Calculated properties

Crystal  System  Theory  Remark  Result
freestanding corundum-type Al2O3 (α phase, R-3c) nanosheet with (11-20) faces and a thickness of 6 cation layers  indexed on a 4.8 × 4.8 × 13.0 Å cell, with 2 × (O replaced by 2 F) on each face per 36 Å² cell  one-shot HSE06 on r2SCAN+rVV10 orbitals and geometries  not checked against measurements  γ_surf (mean of both faces, relative to the crystal and free HF and H2O at 0 K) -0.04 J/m2; energy relative to the bulk α (corundum, R-3c) phase and free HF and H2O at 0 K -7.9 meV per cation; energy of the exchange reaction between the bare film and HF, evolving H2O, per O replaced by 2 F (negative if exothermic) -2.406 eV; IE shift vs. bare film (from bulk E_v, avg. of both faces) 0.81 eV
hydroxylated (101) face of α-cristobalite SiO2 with 4.9 OH nm⁻² present as single silanols  band of the bend of CH bonded to two C and Hf (mixed with the bend of OH bonded to Si; the 5th highest in wavenumber of 6 such; 3 modes per cell) at the reacting site after the step O-Hf(C5H5)(NMe2)2* → O-HfH(C5H5)(NMe2)* + MeN=CH2 (earlier: HfCp(NMe2)3 binds at O-H and loses NMe2 as HNMe2), 1.6 nm² cell  r2SCAN+rVV10  the product may have lower forms  proportion of the band due to the named motion 64 %